Calculated properties

We ran optB88-vdW on SnHg₄SeTe₄ (Imm2) and found that its calculated minimum direct energy gap is 0.957 eV.
We ran HSE06+D3 on AlSbSe (P2₁/m) (with the lattice vectors of AlBiSe) and found that its calculated minimum direct energy gap is 2.160 eV.
We ran r²SCAN+rVV10 on HgCN₂ (P2₁/c) and found that its calculated minimum direct energy gap is 2.274 eV.
We ran HSE on K₂ZnSnSe₄ (I4̄2m) and found that its calculated minimum direct energy gap is 2.842 eV and its orientationally averaged effective hole mass (harmonic average) is 0.800 m_0.
We ran HSE on Cs₂TeO₂F₄ (I4/mmm) (at p = 2 GPa) and found that its calculated minimum direct energy gap is 5.342 eV.
When Cs₂H₂Te (C2/c) (under biaxial strain of +1% in the (010) plane) is calculated with DD-r²SCANH, the calculated minimum direct energy gap is 4.836 eV.
We ran HSE on Ge₂N₂O (Cmc2₁) (shear strain of +3.38% between the [100] and [010] directions) and found that its calculated minimum direct energy gap is 4.590 eV, its strain energy per atom is 2.512 meV atom⁻¹ and its shearing stress (τ) is 1.707 GPa.
When Pb₄Po₃Te (Pm3̄m) is calculated with HISS, the calculated minimum direct energy gap is 0.733 eV, the shear modulus (VRH average) is 26.69 GPa, the Hill-averaged Young's modulus is 66.21 GPa, the single-crystal elastic constant C11 is 116.0 GPa, the single-crystal elastic constant C12 is 5.81 GPa and the single-crystal elastic constant C44 is 15.66 GPa.